Calculated properties

V_Si near the interface of HfO2-capped SiO2 on Si0.75Ge0.25(001) strained to Si, 1.6 Å into the Si0.75Ge0.25 from interface 4, the lower (001) face of Si0.75Ge0.25 against SiO2, at a site bonded to 4 Si / DFT-HSE06 (remark: one site in one model; this method missed its lab check) / A_iso(29Si) of the atom with the highest spin population, q = -1: -515.2 MHz
(V_N + 2H) defect near the interface of Si3N4 with the Si(001) substrate, 3.7 Å into the amorphous Si3N4 from interface 1 / DFT-HSE06 (remark: one site in one model; this method missed its lab check) / A_iso(29Si) of the atom with the highest spin population, q = 0: -698.6 MHz